Simulation summary

PBEsol predicts that a (0001) film of MnAu3 (about 9 Å thick, with Pd for the outermost Au) has a net magnetic moment μ of 1.12 μ_B/atom. r²SCAN gives a (001)-oriented AlTa₂O₆ surface (P4₂/mnm) (13.4 Å thick) a WF of 4.82 eV. vdW-DF2 gives In-site Mg (Mg_In) (site 2 of 4) in In₇P₅As₂ (I4̄m2) (1 in every 14 substituted) a theoretical HOMO-LUMO energy gap ΔE_HL of 0.000 eV. PBEsol gives Sc-site Ti (Ti_Sc) in Sn₃CoIr₂Sc₃ (P6̄2m) (1 in every 9 substituted) a density of electronic states g(E) within roughly 0.4 eV on either side of the Fermi level of 0.562 states/eV per atom, a net spin magnetisation per cell of 0.000 μB and a largest single-site spin moment (m_max) of 0.000 μB. r²SCAN+rVV10 predicts that SrIn5 (P6/mmm) (remark: doubtful) has a density of electronic states g(E) within roughly 0.4 eV on either side of the Fermi level of 0.530 states/eV per atom. HSE03 gives a neutral vacant Mo site (Va_Mo) in AlMoTiC (P6₃mc) (supercell size: 32 atoms) a density of electronic states g(E) within roughly 0.4 eV on either side of the Fermi level of 0.366 states/eV per atom. HSE06 predicts that S-site Te (Te_S) (4-fold site) in trivanadium tetrasulfide (P6₃/m) (1 in every 16 substituted) has a density of electronic states g(E) within roughly 0.4 eV on either side of the Fermi level of 0.268 states/eV per atom. PBEsol gives a neutral vacant Ti site (Va_Ti) in Ti₂Te (I4/mmm) (supercell size: 27 atoms) a density of electronic states g(E) within roughly 0.4 eV on either side of the Fermi level of 0.914 states/eV per atom. MACE-MPA-0 (machine-learned potential) gives Ni₆Fe (I4/mmm) an elastic stiffness c44 of 134.0 GPa, a Poisson's ratio (Voigt–Reuss–Hill average) of 0.304, a longitudinal sound velocity v_l (polycrystalline) of 6.120 km/s, a transverse sound velocity v_t of the polycrystalline aggregate of 3.248 km/s and a Debye temperature Θ_D from the average sound velocity of 484.8 K. r²SCAN predicts that a (311)-oriented L12 Pt₃Mn surface (Pm3̄m) (7.0 Å thick) has a density of electronic states g(E) within roughly 0.2 eV on either side of the Fermi level of 0.834 states/eV per atom, a degree of spin polarisation around E_F of -3.49 % and a largest single-site spin moment (m_max) of 4.231 μB. HSEsol predicts that a neutral vacant Te site (Va_Te) in V₃Te₂ (I4/mmm) (supercell size: 25 atoms) has a density of electronic states g(E) within roughly 0.4 eV on either side of the Fermi level of 0.533 states/eV per atom. HSE06 predicts that Ag substituting for Cu in Hf3Cu2Zn3 (P-62m) (1 in 6) has a density of electronic states g(E) within roughly 0.4 eV on either side of the Fermi level of 0.564 states/eV per atom.